Computed values

At the B3LYP-D4/C-PCM level, the third intermediate in the aqueous cleavage of the Ge-O bond of Ge(OH)2F-OSiH3 (a cluster model of SiGe's oxide) by water (3 further explicit waters, in pure water, associative path; at this point: adduct) shows a Ge-O distance (bond to the leaving group) of 2.017 Å. At the B3LYP-D4/C-PCM level, the intermediate (IM) on the aqueous-phase pathway for Ge–O bond breaking by HCl in the Ge(OGeH3)(OH)2-OGeH3 cluster model of GeO2 (3 further explicit waters, etchant at 1 mol/L, its parts already together, associative path; at this point: adduct) shows a Ge-O distance (bond to the leaving group) of 1.939 Å, a Ge-Cl distance (new bond) of 2.386 Å and an angle between the new bond and the bond to the leaving group of 178 degrees. According to B3LYP-D4/C-PCM, the second intermediate in the aqueous cleavage of the Ge-O bond of Ge(OH)2F-OGe(OH)3 (a cluster model of GeO2) by HF with H3O⁺ (3 further explicit waters, etchant at 1 mol/L, its parts already together, associative path; at this point: adduct) has a Ge-O distance (bond to the leaving group) of 1.966 Å. At the B3LYP-D4/C-PCM level, the fourth intermediate in the aqueous cleavage of the Ge-O bond of Ge(OH)2F-OGe(OH)3 (a cluster model of GeO2) by HF (3 further explicit waters, etchant at 1 mol/L, associative path; at this point: adduct) shows a Ge-O distance (bond to the leaving group) of 1.840 Å.